Simulation summary

1. CdLaSbO in P4/nmm, no. 129: HSE06 hybrid DFT calculated band gap 1.30 eV
2. Ni5Zn2Sn in Cmmm, spin-orbit: if heavy: the Boltzmann equation for a metal (r2SCAN, scaled by Ziman's formula, with PBEsol's spin-orbit correction) phonon-limited resistivity at 77 K by Ziman's formula in r2SCAN, with any correction for spin-orbit coupling 2.01 μΩ cm
3. Ga3CuHf2 in Cm, no. 8: r2SCAN, from the optical spectrum plasma energy of the free electrons 3.71 eV
4. MgHg2Te3 in Imm2: r2SCAN meta-GGA bulk modulus 39 GPa
5. In3GaAs4 in P-43m, (110) surface: r2SCAN+rVV10 surface energy 0.54 J/m²
6. HoCsTe2 in R-3m, no. 166: r2SCAN+rVV10 shear modulus 19 GPa, Young's modulus 47 GPa
7. Sc4CSb2 in I4/mmm, no. 139, wavelength: 633, thickness: 10: GGA-PBEsol least plasma energy over polarisations 2.71 eV, ratio of the second-greatest to the greatest of the three principal plasma energies 1, reflectance at 633 nm 35 %, plasmonic quality −ε1/ε2 at 633 nm 0.00, lightness L* 69, redness a* -3
8. FeY3O6 in Cmc21, no. 36: r2SCAN+U shear modulus 66 GPa, Young's modulus 172 GPa
9. AlIr3Sc2 in Cmmm, no. 65: r2SCAN meta-GGA bulk modulus 200 GPa
10. ZnLiCsTe2 in I-4m2, no. 119: r2SCAN meta-GGA electronic permittivity by r2SCAN 5.51
11. FeSm2LiO6 in P21/c, no. 14: r2SCAN meta-GGA density 7.00 g/cm³, energy above competing phases -66 meV/atom
12. (11-20) ordered Cd0.8Zn0.2Se surface in R3m, no. 160: r2SCAN+rVV10 ionization potential 5.96 eV